formula & space group & theory & result \\
\hline
TiHg & No. 123 & PBEsol+SOC & N(E) within ~0.4 eV of E$_{F}$ 1.068 states/eV per atom; max. atomic spin moment m$_{s}$ 0.514 Bohr magnetons; highest atom-resolved orbital moment m$_{L}$ in absolute value 0.006 Bohr magnetons \\
O3-LiMoO$_{2}$ & - & optB86b-vdW & N(E) within ~0.4 eV of E$_{F}$ 0.248 states/eV per atom \\